Within r²SCAN, the B20 CoSi(001) / 7 atomic planes of N-terminated rock-salt TiN(111) / B20 CoSi(001) junction (lowest layer named first, shared in-plane supercell holding 5:12:5 surface cells, peak strain 2.4%, angle between close-packed rows across the lower interface 7°, across the upper 7°) (remark: an idealized interface) is found to have an out-of-plane separation Δz between the adjoining surfaces of TiN and the lower CoSi of 1.99 Å, a d_min(Si-N) between the bottom CoSi and the TiN of 1.78 Å, a d_min(Si-Ti) between the bottom CoSi and the TiN of 2.76 Å, a d_min(Co-N) between the bottom CoSi and the TiN of 1.86 Å and a d_min(Co-Ti) between the bottom CoSi and the TiN of 2.64 Å.
The etch step (*O)SiF3 + NH3(g) → *OH + SiF3(NH2)(g) (NH3 breaking the last Si-O back bond; once the site has reacted with 2 HF) on amorphous SiO2 slab terminated with OH at an areal density of 4.1 nm⁻² (Si center with bond distances of 1.56, 1.57 and 1.57 Å to F and 1.60 Å to O before reaction, 1.60 Å bond cleaved, 1.45 nm² simulation cell) was studied in RPBE//r²SCAN+rVV10 (remark: r2SCAN+rVV10 missed its lab check on barriers; a higher saddle may lie on the way; one patch of a glass that a learned potential made; one site of one small amorphous model; the surface is metastable, as it has a lower form), where its activation barrier relative to the adsorbed reactants equals 1.54 eV, its energy of the transition state with respect to the infinitely separated reactants equals 1.12 eV and its reverse barrier from the adsorbed products equals 0.95 eV.
Within HISS, a substitutional nitrogen impurity (N_O) in an amorphous oxide of In and Ga in the atomic ratio 3:1 (first shell of the O site before the defect is introduced: Ga at 2.01 Å, In at 2.07, 2.08 and 2.28 Å) (remark: a learned potential made the glass; not checked against measurements, and a related check on crystals missed; a single hole may be bound too weakly; one site in one model) is found to have a (+/0) defect level below the bottom of the conduction band of 0.96 eV, a (0/−) defect level below the bottom of the conduction band of 1.22 eV, a (+/0) defect level above the top of the valence band of 2.19 eV and a (0/−) defect level above the top of the valence band of 1.93 eV.
Within r²SCAN on PBEsol geometries, substitutional Ni on the Rh site at the 1/2⟨110⟩ 60° dislocation in Rh (#225) (1/2⟨110⟩(111) slip system, dislocation line along ⟨110⟩, one defect every 8.0 Å along the dislocation) (remark: this method missed its lab check in other metals; relaxed with another moment than this method's) is found to have an Eb to the dislocation, positive if attractive of 0.37 eV.
2L WS2 (R-type, AbA BcB → AbA CaC sliding) (biaxial strain of +2%, stacking sequence read from the bottom up, capital letters denote anions) was studied in rev-vdW-DF2 (remark: not checked against measurements), where its lattice const. (fixed to the 1L value at this strain) equals 3.234 Å, its change in the electrostatic potential jump, upper minus lower vacuum equals 135.5 mV, its switchable vertical polarization in 2D (half the absolute difference in areal dipole density between the two states) equals 0.600 pC/m, its second-order 2D elastic constant C11 of a single sheet equals 129.6 N/m and its second-order 2D elastic constant C12 of a single sheet equals 27.4 N/m.
Within LC-ωPBE-D3(BJ)/SMD//B3LYP-D4 with no outer waters, the aqueous conversion of C6H6O7²⁻ (singlet, closed by a hydrogen bond from an acidic OH to another of its oxygens, protonated at alcohol O and carboxyl O) to C6H6O7²⁻ (singlet, protonated at alcohol O and carboxyl O) (ligand, in any protonation state: citrate) (remark: not checked against measurements) is found to have a standard Gibbs free energy change at 25 °C of 26.5 kJ mol⁻¹.
An O atom (bonded to 3 In and 1 Zn; 3.20 Å from the defect) at an O vacancy holding two H (charge +2; as one H on metal and a hydroxyl; the missing O was bonded to 2 In and 1 Zn; nearest metals In at 2.0 Å, In at 2.1 Å, Zn at 2.3 Å, In at 3.2 Å and Zn at 3.3 Å) in amorphous In-Ga-Zn oxide (In:Ga:Zn = 5:1:3) was studied in r²SCAN (remark: such values missed their lab check; a learned potential made the glass), where its ¹⁷O C_Q equals 3.28 MHz and its ηQ equals 0.81.
An F atom (bonded to C; one of 3 alike) of intact adsorbed CF4 on clean (0001) face of Al2O3 in the alpha phase (adsorption density 0.73 nm⁻²) was studied in PBEsol ΔSCF on r²SCAN+rVV10 geometries (remark: its lab check passed, but had no case like this), where its F 1s core ionization energy (relative to the vacuum level of the surface with no adsorbate, calibrated using one experimental peak) equals 695.20 eV.
Si at the Σ7 (21-30)[0001] symmetric tilt grain boundary in hcp Ru (substituting for Ru, 3.28 solute atoms per nm²) was studied in r²SCAN + Landauer transport (remark: this method missed its lab check on pure metals' clean boundaries; the solute changed the boundary's structure; may not be converged), where its additional specific resistance due to the solute equals 0.222 fΩ m², its area-normalized resistance equals 0.798 fΩ m², its average reflection probability R equals 53.9 % and its Landauer conductance per unit area equals 0.6756 ×10¹⁵ S/m².
zinc blende AlN with Ca on 16.7% of the cation sites and Si on 16.7% of the cation sites (stress-free, one quasi-random Al32Ca8Si8N48 cell) was studied in r²SCAN+rVV10, where its unit-cell volume per cation site equals 22.28 Å³.
Within r²SCAN+rVV10, a C atom (bonded to 3 H and C) of intact adsorbed EtOH on hydroxylated monoclinic ZrO2 (-111) facet with 4.5 μ-OH groups per nm² (adsorption density 0.75 nm⁻²) (remark: a bond of the surface opens) is found to have an internuclear distance of the carbon-hydrogen bond of 1.09 Å, a d(C–C) of 1.51 Å and a height above the topmost non-hydrogen atom of the adsorbate-free surface of 2.8 Å.
Within r²SCAN+rVV10, wurtzite AlN alloyed with Lu at 33.3% of the cation sites ((0001) layer biaxially strained by 0%, one Al32Lu16N48 quasirandom cell, no configurational averaging) is found to have a unit-cell volume per cation site of 24.26 Å³, a ratio of the c to the a lattice parameter of 1.543, an average internal parameter u of 0.3923 and a mean of the two in-plane normal stresses (positive in tension) of 0.0 GPa.
A substitutional Li dopant in face-centered cubic Al was studied in PBEsol (remark: this method missed its lab check), where its triply degenerate eigenvalue of the elastic dipole tensor (> 0 for dilatation of the crystal) equals -0.5 eV.
Within ωB97X-D3(BJ), gaseous AgCl(PMe3)⁻ (doublet, anion of: chloro(trimethylphosphine)silver) (remark: the ion is at best metastable) is found to have a ZPE correction of 3.128 eV.
An H on metal at an O vacancy holding one H (charge +1) in a-In–Ga–Zn–O with cation ratio In:Ga:Zn = 1:2:1 was studied in HSE06 on r²SCAN geometries (remark: such values missed their lab check, which had only other elements; a learned potential made the glass; some sites include a lasting rearrangement of the glass), where its mean magnitude of the ²H quadrupolar coupling constant C_Q over 12 sites equals 0.069 MHz, its minimum magnitude of the ²H quadrupolar coupling constant C_Q over 12 sites equals 0.046 MHz, its largest absolute ²H quadrupole coupling constant C_Q among 12 sites equals 0.092 MHz and its 1σ dispersion in the magnitude of C_Q (e²qQ/h) for ²H over 12 sites equals 0.015 MHz.
An In atom (bonded to 5 O; 3.89 Å from the defect) at an O vacancy (charge 0; the missing O was bonded to 1 Ga and 2 Zn; nearest metals Zn at 1.7 Å, Ga at 1.9 Å, Zn at 2.5 Å, Zn at 3.3 Å and Ga at 3.8 Å) in amorphous InGaZnO4 of low density (5.53 g/cm³) was studied in r²SCAN (remark: such values missed their lab check, which had only other elements; a learned potential made the glass; it may ionize in a larger cell), where its C_Q(¹¹⁵In) equals -222 MHz and its ηQ equals 0.35.